{"compound": "BP(110)–α-FeSi2 interface", "method": "DFT-r2SCAN", "specific interfacial energy [J m⁻²]": 1.10}
{"compound": "Fm-3m Co2FeAl(100) on Pnma SrSnO3(010)", "method": "r²SCAN+rVV10", "remark": "this method failed a lab check: work of separation", "ideal work of separation (W_sep) [J m⁻²]": 2.66}
{"compound": "Fm-3m BaF2(111) on P63mc CdS(11-20)", "method": "r²SCAN+rVV10", "ideal work of separation (W_sep) [J m⁻²]": 0.377, "minimum interfacial distance [Å]": 2.21, "interface dipole [eV]": -0.843}
{"compound": "P-3m1 CaI2(0001) on P-3m1 BaMg2P2(0001)", "method": "r²SCAN+rVV10", "ideal work of separation (W_sep) [J m⁻²]": 0.259, "minimum interfacial distance [Å]": 3.21, "interface dipole [eV]": -0.703}
{"compound": "Pd4InSn", "space_group": "Pmc21", "method": "DFT-r2SCAN", "cell volume per atom [A^3/atom]": 16.6}
{"compound": "SnS(100) grown on RbLuS2(10-14), lattice match 2", "method": "r²SCAN+rVV10", "ideal work of separation (W_sep) [J m⁻²]": 0.381, "minimum interfacial distance [Å]": 3.10, "interface dipole [eV]": 0.608}
{"compound": "HfSi", "space_group": "I41/amd", "method": "DFT-r2SCAN", "computed energy band gap [eV]": 0.00}
{"compound": "TbHg(100) grown on CaS(100)", "method": "r²SCAN+rVV10", "remark": "this method failed a lab check: work of separation", "ideal work of separation (W_sep) [J m⁻²]": 1.06}